DFT results

lone Bi atom on a substrate-free h-BN monolayer with a four-atom hole left by taking out one N and its three nearest neighbours / HSE06+rVV10 on r2SCAN+rVV10 geometries (remark: the same calculation in r2SCAN+rVV10 missed its lab check) / Eb at the lowest-energy site, relative to the free atom (positive = bound): 6.55 eV / ΔETS for atom permeation, referenced to the gas-phase atom: -6.41 eV / energy change from an adatom on the pristine sheet to the most stable site: -6.36 eV / transition-state energy of through-layer migration, adatom on the pristine layer as reference: -6.22 eV
one Sb atom on free-standing pristine monolayer 1H-MoTe2 / rev-vdW-DF2 on r2SCAN+rVV10 geometries (remark: the same calculation in r2SCAN+rVV10 missed its lab check) / Eb at the lowest-energy site, relative to the free atom (positive = bound): 0.58 eV / ΔETS for atom permeation, referenced to the gas-phase atom: 2.22 eV
Cu (space group Fm3̄m, no. 225), Si-C pair (Si on Cu's site and interstitial C), pair at 1.84 Å in a cell of 108 lattice sites, no bridging host atoms, 5 Cu in the first shell of C / RPBE on rescaled r2SCAN geometries (remark: not checked against measurements) / binding energy of the complex (positive if association is favoured): 0.181 eV
one Cr atom on a freestanding ML h-BN membrane with a single B-site vacancy (V_B) / rev-vdW-DF2 on r2SCAN+rVV10 geometries (remark: the same calculation in r2SCAN+rVV10 missed its lab check) / Eb at the lowest-energy site, relative to the free atom (positive = bound): 9.37 eV / ΔETS for atom permeation, referenced to the gas-phase atom: -7.94 eV / energy change from an adatom on the pristine sheet to the most stable site: -9.13 eV / transition-state energy of through-layer migration, adatom on the pristine layer as reference: -7.69 eV